Compound; Symmetry; Case; Theory; Remark; Highest phonon wavenumber at q = 0 (without LO–TO splitting) [cm⁻¹]
Ni7Pt; Cmmm, #65; -; MEAM (force field); without LO-TO splitting; 291
Sn4TeS7; P3m1; -; r2SCAN+D3(BJ); without LO-TO splitting; 329
NaO6Pb2Sc; R3, #146; -; SevenNet-l3i5+D3(BJ) (machine-learned potential); without LO-TO splitting; 579
MnCr4Al; F-43m; -; PET-OMat-S (machine-learned potential); without LO-TO splitting; 392
CuNiSrZn; R3m, #160; -; MACE-MPA-0 (machine-learned potential); without LO-TO splitting; 214
Ir2RuZr; P4/mmm, #123; -; optB88-vdW; without LO-TO splitting; 216
CoMo3Rh4; Cmm2, #35; -; PBEsol; without LO-TO splitting; 238
AuNiPd2; P3m1, #156; -; PET-OMat-S (machine-learned potential); without LO-TO splitting; 233
PbSSeZn; P63mc, #186; -; MACE-MPA-0 (machine-learned potential); without LO-TO splitting; 273
CH3Cl; P21/c, #14; P = 4 GPa; rVV10; without LO-TO splitting; 3135
AsSc5Te4; Immm, #71; -; PBEsol; without LO-TO splitting; 265
CdHgSeTe; R3m, #160; -; r2SCAN; without LO-TO splitting; 173
C2TaV2; C2/c, #15; -; HSE06; without LO-TO splitting; 761
Al2Co3Mo3; R32, #155; -; MACE-MPA-0 (machine-learned potential); without LO-TO splitting; 294
La2Mo4O15; P21/c, #14; under biaxial strain of -0.5% in the (001) plane; PBEsol; without LO-TO splitting; 987
CoGa4RhSc2; Amm2, #38; -; MACE-MPA-0 (machine-learned potential); without LO-TO splitting; 224